Simulation summary

Calculations on CH2OH adsorbed on Ru(10-15) precovered with 2.4 Me-amd per nm² (1.69 nm² cell, Me-amd: N,N'-dimethylacetamidinate) with r2SCAN+rVV10//rev-vdW-DF2 (remark: the same calculation in rev-vdW-DF2 missed its lab check on clean surfaces; the clean surface's cell may differ in width) yield an E_ads − E_ads(clean surface), positive if weaker of 0.52 eV.

With RPBE//rev-vdW-DF2, we obtain for Mo(N(CH3)2)4 adsorbed on Mo(321) precovered with 5.4 CH3 per nm² (1.67 nm² surface supercell) (remark: the same calculation in rev-vdW-DF2 missed its lab check on clean surfaces; the layer rearranges into a higher form than its reference, and a lower one may exist; an adsorbed state may be short-lived; the search may have missed a lower arrangement of the layer) an E_ads − E_ads(clean surface), positive if weaker of 3.15 eV.